Computed values

| Crystal | Symmetry | Functional | Valley splitting Δv of the valence band edge at the r²SCAN level [meV] |
|---|---|---|---|
| Mg4CdTe5 | R3m | r2SCAN with spin-orbit coupling | 0.000 |
| Cs2LiYBi2 | P-4m2 | r2SCAN with spin-orbit coupling | 355 |
| Rb4CuAlTe4 | I222 | r2SCAN with spin-orbit coupling | 0.000 |
| monoclinic CsBaTa2S6 | C2 | r2SCAN with spin-orbit coupling | 5 |
| orthorhombic Bi3O3(OH)S | Cmc2_1 | r2SCAN with spin-orbit coupling | 0.000 |
| tetragonal CdZnBe2Te4 | I-42m | r2SCAN with spin-orbit coupling | 0.000 |
| tetragonal Sr2CaSnSe4 | P4/mmm | r2SCAN with spin-orbit coupling | 0.000 |
| cubic Cs2SnGeCl6 | Fm-3m | r2SCAN with spin-orbit coupling | 0.000 |